When monoclinic Hg$_3$VO$_2$F$_6$ (space group C2/m) is calculated with r2SCAN+U+rVV10, the effective mass of electrons is 1.20 m0.
When orthorhombic Nb$_3$FeN (space group Cmcm) is calculated with r2SCAN+SOC, the MAE/V is 0.15 MJ/m³ and the MAE is 0.067 meV per magnetic atom.